According to DFT-PBEsol, C₂TaW (P4/mmm) ((001)-plane biaxial strain: +0.75%) has an out-of-plane strain normal to (001) of -0.236 %.
According to DFT (LDA), Cu₄O₃ (I4₁/amd) ((001)-plane biaxial strain: +2.4%) has an out-of-plane strain normal to (001) of -2.608 %.
According to DFT-PBEsol, Mo2N (I41/amd) (+2.4% biaxial strain in the (001) plane) has an out-of-plane strain normal to (001) of -2.458 %.
At the DFT-PBE level, PdSe (palladium(II) selenide) (P4₂/m) ((001)-plane biaxial strain: +1.5%) shows an out-of-plane strain normal to (001) of -1.478 %.
At the DFT-PBE level, L10 FeNi ((001)-plane biaxial strain: +0.5%) shows an out-of-plane strain normal to (001) of -0.486 %.
At the DFT-r2SCAN level, Ta5Ge3 (I4/mcm) (-1% biaxial strain in the (001) plane) shows an out-of-plane strain normal to (001) of 0.830 %.
According to DFT-PBE, Cd₂SSe (P4̄m2) ((001)-plane biaxial strain: +1.5%) has an out-of-plane strain normal to (001) of -2.112 %.
At the DFT-r2SCAN level, O₆RuSr₂Zr (I4/m) ((001)-plane biaxial strain: -4.5%) shows an out-of-plane strain normal to (001) of 3.237 %.